Crystal, Symmetry, Case, Method, Calculated band gap [eV], experimental value
Ni6Ge2Si, P-62m, under biaxial strain of +2% in the (0001) plane, HISS, 0.0, -
LaZrPb, P4/nmm, -, HSE06, 0.0, -
BaSrMg4Ag6, P6/mmm, under biaxial strain of +4.5% in the (10-10) plane, rVV10, 0.0, -
K2Li4AsSb, Pmm2, -, HSE06, 1.3, -
LiLa2AuO2Te2, P-4m2, -, HISS+SOC, 2.1, -
CoNiAgIr, Pmm2, +0.5% [010] uniaxial strain, HSE06, 0.0, -
SrHgC2O6, R-3, -, DD-RSH-CAM, 5.8, -
BaAu5, P6/mmm, -, HSE06, 0.0, "band gap = 0 eV (a metal, no gap)"
rock-salt zinc oxide, Fm-3m, -, LAK, 1.8, ZnO (P63mc): band gap = 3.2 eV (300 K)
CuCrO2 (cuprous chromite), Cmcm, +1.5% [100] uniaxial strain, r2SCAN, 2.0, unstrained CuCrO2 (R-3m): band gap = 3.2 eV
Nb3TiRh2, P4mm, cell parameters taken from Hf3TiRh2, MS-B86bl, 0.0, -
TiVPd2Si4, P4/mmm, -, HSE06, 0.0, -
Na2LaScSeS3, Pm, "+2% biaxial strain in the (010) plane, other dimensions held", r²SCAN50, 5.4, -
ε-titanium monoxide, -, under biaxial strain of -2.4% in the (10-10) plane, rSCAN, 0.0, -
HfTiP, P4/nmm, -, HSE06, 0.0, -
MgCd3O4, Pmmm, -, SCAN0, 2.2, -